Calculated properties

Compound; System; Theory; Si–C distance (bond broken in the reaction) [Å]; Si-C Mayer bond order (bond broken by the reaction); H–O distance (bond broken in the reaction) [Å]; H-O Mayer bond order (bond broken by the reaction); Si-O internuclear distance for the bond formed in going from reactants to products [Å]; MBO of the Si–O bond that forms in the reaction
the reactant complex of the gas-phase protolysis Si(CH3)3(N(CH3)2) + CH3C(O)OH → Si(CH3)2(N(CH3)2)(OC(CH3)(O)) + CH4; singlet; ωB97X-D3(BJ); 1.87; 1.17; 1.02; 0.87; 3.68; 0.00